Simulation summary

[PBEsol] rhombohedral Ge₄Ru₃W (R3, rhombohedral): c33 = 368.1 GPa, c44 = 67.32 GPa, isotropic Poisson ratio (VRH) = 0.319, speed of sound (longitudinal, polycrystalline) = 5.270 km s⁻¹, transverse sound velocity vt of the polycrystalline aggregate = 2.716 km s⁻¹, Debye temperature derived from elastic moduli = 372.4 K
[LDA] tetragonal C₂CuK (P4/mmm, tetragonal): c33 = 402.3 GPa, c44 = 1.81 GPa, isotropic Poisson ratio (VRH) = 0.298
[PBEsol] trigonal Ga₂NiRh₃ (P-3m1, trigonal): c33 = 362.3 GPa, c44 = 67.71 GPa, largest single-site spin moment (m_max) = 0.469 μB, isotropic Poisson ratio (VRH) = 0.353, speed of sound (longitudinal, polycrystalline) = 5.415 km s⁻¹, transverse sound velocity vt of the polycrystalline aggregate = 2.578 km s⁻¹
[PBEsol] tetragonal CuIrMg₄ (I422, tetragonal): c33 = 134.4 GPa, c44 = 41.20 GPa, isotropically averaged Drude plasma energy = 2.592 eV, bare in-plane plasma frequency ωp,ab = 2.471 eV, unscreened plasma frequency along c = 2.820 eV, directionally averaged resistivity–mean free path product = 38.15 10⁻¹⁶ Ω m²
[rev-vdW-DF2] trigonal GaHgI (P3m1, trigonal): c33 = 15.51 GPa, c44 = 13.23 GPa, isotropic Poisson ratio (VRH) = 0.277, speed of sound (longitudinal, polycrystalline) = 1.965 km s⁻¹, transverse sound velocity vt of the polycrystalline aggregate = 1.091 km s⁻¹, Debye temperature derived from elastic moduli = 113.2 K
[PBE0] tetragonal MgN₄Sc₂Zr (I-42m, tetragonal): c33 = 185.6 GPa, c44 = 79.16 GPa, isotropic Poisson ratio (VRH) = 0.339, speed of sound (longitudinal, polycrystalline) = 7.452 km s⁻¹, transverse sound velocity vt of the polycrystalline aggregate = 3.675 km s⁻¹, Debye temperature derived from elastic moduli = 505.9 K
[r²SCAN] tetragonal InLuOSe₂ (P4/nmm, tetragonal): c33 = 119.2 GPa, c44 = 20.91 GPa, isotropic Poisson ratio (VRH) = 0.320, speed of sound (longitudinal, polycrystalline) = 4.111 km s⁻¹, transverse sound velocity vt of the polycrystalline aggregate = 2.116 km s⁻¹, Debye temperature derived from elastic moduli = 257.2 K
[PBEsol] trigonal N₆NbV₂Zr₃ (P3m1, trigonal): c33 = 455.9 GPa, c44 = 205.7 GPa, isotropic Poisson ratio (VRH) = 0.279, speed of sound (longitudinal, polycrystalline) = 8.220 km s⁻¹, transverse sound velocity vt of the polycrystalline aggregate = 4.552 km s⁻¹, Debye temperature derived from elastic moduli = 690.7 K
[PBEsol] trigonal CuGa₂Pd₂Y (P-3m1, trigonal): c33 = 126.6 GPa, c44 = 17.95 GPa, isotropically averaged Drude plasma energy = 5.979 eV, bare in-plane plasma frequency ωp,ab = 6.307 eV, unscreened plasma frequency along c = 5.261 eV, directionally averaged resistivity–mean free path product = 10.19 10⁻¹⁶ Ω m²
[rVV10] trigonal ordered PtS₀.₂₅Se₁.₇₅ (P3m1, trigonal): c33 = 41.00 GPa, c44 = 27.48 GPa, isotropic Poisson ratio (VRH) = 0.255
[HSE12s] tetragonal ordered Mg₀.₅Zn₀.₅RhN (P4/mmm, tetragonal): c33 = 597.1 GPa, c44 = 59.71 GPa, isotropic Poisson ratio (VRH) = 0.319, speed of sound (longitudinal, polycrystalline) = 5.949 km s⁻¹, transverse sound velocity vt of the polycrystalline aggregate = 3.070 km s⁻¹, Debye temperature derived from elastic moduli = 449.4 K
[PBEsol] tetragonal Na₂S₄SnZn (I-42m, tetragonal): c33 = 68.66 GPa, c44 = 2.82 GPa, highest Gamma-point phonon wavenumber of the calculated cell = 337.6 1/cm, isotropic Poisson ratio (VRH) = 0.408
[rev-vdW-DF2] tetragonal Ag₂BrCs₃ (P4/mmm, tetragonal): c33 = 21.62 GPa, c44 = 8.08 GPa, isotropic Poisson ratio (VRH) = 0.217, speed of sound (longitudinal, polycrystalline) = 2.187 km s⁻¹, transverse sound velocity vt of the polycrystalline aggregate = 1.315 km s⁻¹, Debye temperature derived from elastic moduli = 123.4 K
[PBEsol] tetragonal Al₂Pt₅Sc (I4/mmm, tetragonal): c33 = 292.4 GPa, c44 = 112.0 GPa, isotropic Poisson ratio (VRH) = 0.312, speed of sound (longitudinal, polycrystalline) = 4.740 km s⁻¹, transverse sound velocity vt of the polycrystalline aggregate = 2.478 km s⁻¹, Debye temperature derived from elastic moduli = 335.8 K
[PBEsol] tetragonal Al₄As₂BiN (I-4, tetragonal): c33 = 105.8 GPa, c44 = 51.00 GPa, isotropic Poisson ratio (VRH) = 0.296, speed of sound (longitudinal, polycrystalline) = 5.172 km s⁻¹, transverse sound velocity vt of the polycrystalline aggregate = 2.786 km s⁻¹, Debye temperature derived from elastic moduli = 338.1 K
[PBEsol] Sn4PbSi3 (R3m): c33 = 98.03 GPa, c44 = 22.63 GPa, isotropic Poisson ratio (VRH) = 0.286, speed of sound (longitudinal, polycrystalline) = 3.877 km s⁻¹, transverse sound velocity vt of the polycrystalline aggregate = 2.122 km s⁻¹, Debye temperature derived from elastic moduli = 227.9 K
[PBEsol] tetragonal Fe₂Hf₃Ni (P4/mmm, tetragonal): c33 = 260.2 GPa, c44 = 60.46 GPa, isotropic Poisson ratio (VRH) = 0.338, speed of sound (longitudinal, polycrystalline) = 4.528 km s⁻¹, transverse sound velocity vt of the polycrystalline aggregate = 2.242 km s⁻¹, Debye temperature derived from elastic moduli = 303.2 K
[r²SCAN] Sn3Ge2CPb2 (R3m): c33 = 93.65 GPa, c44 = 19.76 GPa, highest Gamma-point phonon wavenumber of the calculated cell = 599.1 1/cm, isotropic Poisson ratio (VRH) = 0.277, speed of sound (longitudinal, polycrystalline) = 3.383 km s⁻¹, transverse sound velocity vt of the polycrystalline aggregate = 1.878 km s⁻¹
[HISS+SOC] CaGeSeO6 (P312): c33 = 161.5 GPa, c44 = 54.58 GPa, isotropic Poisson ratio (VRH) = 0.271, speed of sound (longitudinal, polycrystalline) = 7.139 km s⁻¹, transverse sound velocity vt of the polycrystalline aggregate = 4.005 km s⁻¹, Debye temperature derived from elastic moduli = 590.1 K
[PBEsol] tetragonal CuNb₂Sb₃ (P-4m2, tetragonal): c33 = 247.7 GPa, c44 = 86.66 GPa, isotropic Poisson ratio (VRH) = 0.246, speed of sound (longitudinal, polycrystalline) = 5.274 km s⁻¹, transverse sound velocity vt of the polycrystalline aggregate = 3.059 km s⁻¹, Debye temperature derived from elastic moduli = 376.7 K
[PBEsol] Ti3Ta3C2N4 (P3m1): c33 = 504.1 GPa, c44 = 218.1 GPa, isotropic Poisson ratio (VRH) = 0.256, speed of sound (longitudinal, polycrystalline) = 7.266 km s⁻¹, transverse sound velocity vt of the polycrystalline aggregate = 4.162 km s⁻¹, Debye temperature derived from elastic moduli = 636.8 K
[PBEsol] tetragonal Ca₂GaLaN (P4/mmm, tetragonal): c33 = 125.3 GPa, c44 = 43.93 GPa, isotropically averaged Drude plasma energy = 2.951 eV, bare in-plane plasma frequency ωp,ab = 3.141 eV, unscreened plasma frequency along c = 2.528 eV, directionally averaged resistivity–mean free path product = 18.28 10⁻¹⁶ Ω m²
[rVV10] HfZrS3Te (P3m1): c33 = 41.26 GPa, c44 = 7.22 GPa, isotropic Poisson ratio (VRH) = 0.271
[PBEsol] trigonal In₃NiPd (P3m1, trigonal): c33 = 217.3 GPa, c44 = 52.24 GPa, isotropically averaged Drude plasma energy = 5.345 eV, bare in-plane plasma frequency ωp,ab = 5.732 eV, unscreened plasma frequency along c = 4.472 eV, directionally averaged resistivity–mean free path product = 14.63 10⁻¹⁶ Ω m²